ZrRh4Zn2In in P4/mmm; r²SCAN; resistivity times mean free path along worst axis: 26.9 ×10⁻¹⁶ Ω m²
Fe2NiAl in Immm; r²SCAN; resistivity times mean free path along worst axis: 12.8 ×10⁻¹⁶ Ω m²; spin polarisation of current: 54 %
TaRhIrAl in I-4m2; r²SCAN; resistivity times mean free path along worst axis: 49.0 ×10⁻¹⁶ Ω m²
Ta3GaSi in Cmmm; r²SCAN; resistivity times mean free path along worst axis: 25.3 ×10⁻¹⁶ Ω m²
YCo4Ge6 in I-42m; r²SCAN; resistivity times mean free path along worst axis: 52.9 ×10⁻¹⁶ Ω m²
hexagonal tantalum diboride; r²SCAN; resistivity times mean free path along worst axis: 5.85 ×10⁻¹⁶ Ω m²
La2MnPt3Si4 in P-4m2; r²SCAN; resistivity times mean free path along worst axis: 49.4 ×10⁻¹⁶ Ω m²
Sc3TeS in P21/m; r²SCAN; resistivity times mean free path along worst axis: 40.2 ×10⁻¹⁶ Ω m²
La2Au4InGe3 in P-4m2; r²SCAN; resistivity times mean free path along worst axis: 29.8 ×10⁻¹⁶ Ω m²
CoAu2Sn4 in C2/m; r²SCAN; resistivity times mean free path along worst axis: 23.6 ×10⁻¹⁶ Ω m²; spin polarisation of current: 32 %
Fe6Rh5Pt in P2/m; r²SCAN; resistivity times mean free path along worst axis: 13.1 ×10⁻¹⁶ Ω m²; spin polarisation of current: 58 %
Cr2Ni3Rh3 in Pmmm; r²SCAN; resistivity times mean free path along worst axis: 11.4 ×10⁻¹⁶ Ω m²; spin polarisation of current: 40 %